Gd₂WO₆ (space group No. 19) | r²SCAN+U (remark: the magnetic order is undecided) | magnetic moment per atom: 0.00 Bohr magnetons per atom